First-principles data

zinc-blende cadmium telluride, osmium dopant on a cadmium site, total magnetization (μB): 0 for q = +2, 1 for q = +1
functional: DFT-HSE06
remark: such values missed their lab check
PL band width W(0 K) for electron capture by the +2 state: 0.11 eV
luminescence band width at 0 K for capture of a hole by the defect with charge +1: 0.12 eV

Si diffusion along the coincidence interface of Mo(110) with Ta-terminated WC-type TaN(0001), matched at 15:14 surface cells, rotated by 0.4°, TaN strained by 1.4% and -0.7%
functional: DFT-r2SCAN
remark: this method missed its lab check; an idealized interface
ΔE_seg (reference: most stable solute site in bulk Mo, negative = segregation favored): -0.39 eV

amorphous InGaO_x (In/Ga = 2/1), Ga atom (bonded to 4 O; 3.67 Å from the defect) at an O vacancy holding one H (charge +1; as H on metal; the missing O was bonded to 4 In; nearest metals In at 2.0 Å, In at 2.3 Å, In at 2.4 Å, In at 2.5 Å and In at 3.3 Å)
functional: HSE06 on r2SCAN geometries
remark: such values missed their lab check; a learned potential made the glass; includes a lasting rearrangement of the glass
quadrupole interaction constant C_Q of the ⁷¹Ga nucleus: 13.9 MHz

reaction Hf(NH3)CpCl* → Hf(NH2)CpCl* + H* on Hf/N-terminated HfN(100)
functional: RPBE//rev-vdW-DF2
remark: this method puts whole depositions too far uphill
energy of reaction with all species adsorbed separately: -1.74 eV